First-principles data

CdHg6As4Br6 in Pa-3 by r²SCAN+rVV10 => E_f -0.46 eV/atom
Rb3Ba2W2O12As in P2_1 by r²SCAN0 => E_f -2.42 eV/atom
Ga2InS3 in Pnnm by r²SCAN+rVV10 => E_f -0.73 eV/atom
Ga2GeTe in I-42d by r²SCANh => E_f -0.26 eV/atom
BeSiP2 in Pna2_1 by r²SCAN => E_f -0.45 eV/atom
Ga8Cu2Sr in I4/mmm by r²SCAN => E_f -0.26 eV/atom
AlCuLi4Si2 in P-4m2 by r²SCAN => E_f -0.28 eV/atom
Sc3Cu2AgSe6 in P31m by r²SCAN => E_f -1.26 eV/atom
ZnAg2I4 in I-4 by r²SCAN+rVV10 => E_f -0.44 eV/atom
Pb2In4Cd2Mn in P-1 by r²SCAN => E_f 0.04 eV/atom
Ti2Zr2LaBa3N8 in Cm by r²SCAN+rVV10 => E_f -1.59 eV/atom
montroydite (HgO) by r²SCAN => E_f -0.40 eV/atom; vs experiment: formation enthalpy = -90.83 kJ/mol (montroydite (red, orthorhombic), 298.15 K)
Cd2MgSb2 in P-3m1 by r²SCAN => E_f -0.20 eV/atom
AlMoGe in Fdd2 by revTPSS => E_f -0.34 eV/atom
LiMg6Ga3 in P63mc by r²SCAN => E_f -0.12 eV/atom
CuZnS2 in R3m by r²SCAN => E_f -0.59 eV/atom
TiMnO4 in Pmc2_1 by r²SCAN+U => E_f -2.52 eV/atom
MgPb3Se2S2 in I4/mmm by r²SCAN => E_f -0.81 eV/atom
SnCu2Se2Br2 in R-3m by r²SCAN => E_f -0.41 eV/atom
VZnO3 in Cc by r²SCAN => E_f -2.18 eV/atom
WAl6Ba4O16 in I-4m2 by r²SCAN => E_f -3.23 eV/atom
K2GeH3 in P3m1 by r²SCAN => E_f -0.10 eV/atom
GaIn8Ag3 in Pm-3m by r²SCAN => E_f -0.05 eV/atom
Mn3Fe4Co8Ga in P4/mmm by r²SCAN => E_f -0.22 eV/atom
W3Nb2Ti2Si4N13 in P3m1 by r²SCAN => E_f -1.19 eV/atom
Ga12Zn5O2N14 in Imm2 by r²SCAN => E_f -0.59 eV/atom
Ir2CsAs2 in I4/mmm by r²SCAN => E_f -0.57 eV/atom
Mo8O15N in P1 by r²SCAN => E_f -1.98 eV/atom
V6B14O25NI in R3 by r²SCAN+U => E_f -2.40 eV/atom
La3Ca2GeAs2N in Cmcm by r²SCAN => E_f -1.39 eV/atom
Sc4O3N in Pm-3m by r²SCAN => E_f -2.94 eV/atom
Zr2SrBaSeS5 in P2_1/m by r²SCANh => E_f -2.13 eV/atom